{"compound": "BaCaRh2Ge2", "space_group": "P4mm", "method": "PET-OMat-S (machine-learned potential)", "compression modulus [GPa]": 44}
{"compound": "GaBNP", "space_group": "Pmc2_1", "method": "r2SCAN", "compression modulus [GPa]": 170}
{"compound": "CaSiF6", "space_group": "Fm-3m", "method": "PBEsol", "compression modulus [GPa]": 67}
{"compound": "Al5N3P2", "space_group": "R-3m", "method": "PBEsol", "compression modulus [GPa]": 169}
{"compound": "TaTi3CN", "space_group": "Cm", "method": "PET-OMat-S (machine-learned potential)", "compression modulus [GPa]": 165}
{"compound": "PoGa2S4", "space_group": "I4/m", "method": "PBEsol", "compression modulus [GPa]": 21}
{"compound": "CoAgSn4", "space_group": "P4/mmm", "method": "PBEsol", "compression modulus [GPa]": 76}
{"compound": "HfCuZn2", "space_group": "F-43m", "method": "PBEsol", "compression modulus [GPa]": 131}
{"compound": "In3GaP2Sb2", "space_group": "Cm", "method": "PET-OMat-S+D3(BJ) (machine-learned potential)", "compression modulus [GPa]": 53}
{"compound": "Ta2NbV3Mn6", "space_group": "Cmmm", "method": "MACE-MPA-0 (machine-learned potential)", "compression modulus [GPa]": 241}
{"compound": "Sn2ZnN", "space_group": "C2/m", "method": "HSE06", "compression modulus [GPa]": 35}
{"compound": "ordered MgSe0.25Te0.75", "space_group": "Cmmm", "method": "r2SCAN", "compression modulus [GPa]": 54}
{"compound": "ScMoSnN", "space_group": "P-3m1", "method": "PET-OMAD-S (machine-learned potential)", "compression modulus [GPa]": 132}
{"compound": "Y2VBiO8", "space_group": "I-4m2", "method": "PBEsol", "compression modulus [GPa]": 126}
{"compound": "WPtCd", "space_group": "P4/nmm", "method": "MACE-MPA-0 (machine-learned potential)", "compression modulus [GPa]": 141}
{"compound": "KInW2O8", "space_group": "P-3m1", "method": "PBEsol", "compression modulus [GPa]": 32}
{"compound": "ZrInZn2", "space_group": "P4/mmm", "method": "PBEsol", "compression modulus [GPa]": 105}
{"compound": "ordered Ta0.5Nb0.5N", "space_group": "Pmm2", "method": "PET-MAD-S 1.6 (machine-learned potential)", "compression modulus [GPa]": 286}
{"compound": "MgAu3B", "space_group": "Pm-3m", "method": "MACE-MPA-0 (machine-learned potential)", "compression modulus [GPa]": 106}
{"compound": "La3Zn2Ge", "space_group": "Cmmm", "method": "PBEsol", "compression modulus [GPa]": 56}
{"compound": "ScHgGaAl", "space_group": "Pmmm", "method": "HSE06", "compression modulus [GPa]": 84}
{"compound": "BeSiBiSb", "space_group": "Cc", "method": "PBEsol", "compression modulus [GPa]": 57}
{"compound": "AlScIn2N4", "space_group": "Cmmm", "method": "PBEsol", "compression modulus [GPa]": 202}
{"compound": "RuPt", "space_group": "P4/mmm", "method": "PBEsol", "compression modulus [GPa]": 320}